DFT results

Q: What does r2SCAN+rVV10 give for Al substituting for Co at the coincidence interface of Si-terminated CoSi2(111) with two sheets of graphene (one solute atom per 1.10 nm², matched at 3:7 surface cells, rotated by 10.9°, graphene strained by 0.1% and 0.1%) (remark: not checked against measurements; an idealized interface, with no sites tried inside the graphene)?
A: The free-surface segregation energy from a substitutional site in bulk CoSi2 (negative if bound) (solute on the CoSi2 fracture surface) is -1.69 eV.